{"formula": "Pd3Pt3Ga2", "sg": "Pmmm", "xc": "r2SCAN", "dNN(Pd–Ga) [angstrom]": 2.74, "Pd–Pd nearest-neighbor distance [angstrom]": 2.75, "dNN(Pd–Pt) [angstrom]": 2.75, "dNN(Pt–Ga) [angstrom]": 2.75}